## scrutinyite (PbO₂), at 300 K
r²SCAN results
median free path (heat carriers): 42 nm
median speed (heat carriers): 2.1 km/s
median lifetime (heat carriers): 18 ps

## tetragonal Nd₂MoO₆ (No. 142), at 300 K
r²SCAN results
median free path (heat carriers): 7.4 nm
median speed (heat carriers): 2.6 km/s
median lifetime (heat carriers): 3.6 ps

## tetragonal ordered Mg₀.₅Zn₀.₅Se (No. 115), at 600 K
r²SCAN+rVV10 results
median free path (heat carriers): 46 nm
median speed (heat carriers): 2.3 km/s
median lifetime (heat carriers): 19 ps

## rhombohedral Ba₄Nb₂WO₁₂ (No. 160), at 300 K
r²SCAN results
median free path (heat carriers): 15 nm
median speed (heat carriers): 2.6 km/s
median lifetime (heat carriers): 4.7 ps

## Cu2MgO4 (I41/amd), at 300 K
r²SCAN results
median free path (heat carriers): 45 nm
median speed (heat carriers): 4.1 km/s
median lifetime (heat carriers): 11 ps

## MnTi2SbO8 (Cmmm), at 300 K
r²SCAN+U results
median free path (heat carriers): 18 nm
median speed (heat carriers): 3.8 km/s
median lifetime (heat carriers): 4.1 ps

## monoclinic Sr₂MnUO₆ (No. 14), at 600 K
r²SCAN+U results
median free path (heat carriers): 10 nm
median speed (heat carriers): 2.6 km/s
median lifetime (heat carriers): 3.6 ps

## tetragonal CaMn₂F₆ (No. 136), at 300 K
r²SCAN+U results
median free path (heat carriers): 7.5 nm
median speed (heat carriers): 2.7 km/s
median lifetime (heat carriers): 2.6 ps

## CaIrO3 (Pnma), at 600 K
r²SCAN results
median free path (heat carriers): 14 nm
median speed (heat carriers): 2.9 km/s
median lifetime (heat carriers): 4.4 ps

## rhombohedral InRhF₆ (No. 148), at 600 K
r²SCAN results
median free path (heat carriers): 14 nm
median speed (heat carriers): 3.0 km/s
median lifetime (heat carriers): 4.5 ps

## monoclinic SrScO(AsO₄) (No. 15), at 300 K
r²SCAN results
median free path (heat carriers): 6.6 nm
median speed (heat carriers): 3.0 km/s
median lifetime (heat carriers): 2.5 ps

## monoclinic RuP₄, at 600 K
r²SCAN results
median free path (heat carriers): 38 nm
median speed (heat carriers): 4.2 km/s
median lifetime (heat carriers): 7.9 ps

## monoclinic LiBaBS₃ (No. 14), at 300 K
r²SCAN results
median free path (heat carriers): 14 nm
median speed (heat carriers): 2.3 km/s
median lifetime (heat carriers): 5.4 ps

## tetragonal MgGa₂Te₄ (No. 82), at 600 K
r²SCAN+rVV10 results
median free path (heat carriers): 38 nm
median speed (heat carriers): 1.7 km/s
median lifetime (heat carriers): 19 ps

## CsIn7S9 (Pmmn), at 300 K
r²SCAN+rVV10 results
median free path (heat carriers): 8.9 nm
median speed (heat carriers): 1.4 km/s
median lifetime (heat carriers): 7.3 ps

## tetragonal YAgCr₂O₈ (No. 82), at 600 K
r²SCAN results
median free path (heat carriers): 3.6 nm
median speed (heat carriers): 2.3 km/s
median lifetime (heat carriers): 1.6 ps

## cubic NiGaCr₄Se₈ (No. 216), at 300 K
r²SCAN results
median free path (heat carriers): 91 nm
median speed (heat carriers): 2.4 km/s
median lifetime (heat carriers): 33 ps

## L12 Fe₃Ga (No. 221), at 300 K
r²SCAN results
median free path (heat carriers): 13 nm
median speed (heat carriers): 2.8 km/s
median lifetime (heat carriers): 4.3 ps

## orthorhombic Ba₃BP₃O₁₂ (No. 73), at 300 K
r²SCAN results
median free path (heat carriers): 5.0 nm
median speed (heat carriers): 1.9 km/s
median lifetime (heat carriers): 2.6 ps

## hexagonal ordered MoSe₀.₅S₁.₅ (No. 187), at 600 K
r²SCAN+rVV10 results
median free path (heat carriers): 70 nm
median speed (heat carriers): 3.5 km/s
median lifetime (heat carriers): 17 ps

## tetragonal ZnF₂, at 300 K
r²SCAN results
median free path (heat carriers): 12 nm
median speed (heat carriers): 2.7 km/s
median lifetime (heat carriers): 4.0 ps

## trigonal FeGaRuO₆ (No. 163), at 600 K
r²SCAN+U results
median free path (heat carriers): 12 nm
median speed (heat carriers): 3.5 km/s
median lifetime (heat carriers): 2.5 ps

## hexagonal NaNbSeS (No. 186), at 300 K
r²SCAN results
median free path (heat carriers): 31 nm
median speed (heat carriers): 2.7 km/s
median lifetime (heat carriers): 11 ps

## SrCa2N2 (P-3m1), at 300 K
r²SCAN results
median free path (heat carriers): 3.1 nm
median speed (heat carriers): 3.2 km/s
median lifetime (heat carriers): 1.1 ps

## monoclinic VSiO₃ (No. 15), at 300 K
r²SCAN+U results
median free path (heat carriers): 84 nm
median speed (heat carriers): 4.1 km/s
median lifetime (heat carriers): 16 ps

## ZnGa2Te3S (P1), at 300 K
r²SCAN+rVV10 results
median free path (heat carriers): 99 nm
median speed (heat carriers): 1.9 km/s
median lifetime (heat carriers): 45 ps

## tetragonal Ba₂Ca₂As₂O (No. 139), at 300 K
r²SCAN+rVV10 results
median free path (heat carriers): 36 nm
median speed (heat carriers): 2.4 km/s
median lifetime (heat carriers): 12 ps

## triclinic PdAuF₅ (No. 2), at 300 K
r²SCAN results
median free path (heat carriers): 8.9 nm
median speed (heat carriers): 2.1 km/s
median lifetime (heat carriers): 4.1 ps

## triclinic ZnNi₉O₁₀ (No. 2), at 600 K
r²SCAN+U results
median free path (heat carriers): 35 nm
median speed (heat carriers): 3.6 km/s
median lifetime (heat carriers): 8.4 ps

## monoclinic Sr₆Se₅S (No. 12), at 300 K
r²SCAN+rVV10 results
median free path (heat carriers): 41 nm
median speed (heat carriers): 2.2 km/s
median lifetime (heat carriers): 18 ps

## orthorhombic Gd₂TiO₅, at 600 K
r²SCAN results
median free path (heat carriers): 33 nm
median speed (heat carriers): 2.9 km/s
median lifetime (heat carriers): 9.9 ps

## trigonal Cs₂TcF₆ (No. 164), at 300 K
r²SCAN results
median free path (heat carriers): 5.7 nm
median speed (heat carriers): 1.5 km/s
median lifetime (heat carriers): 3.6 ps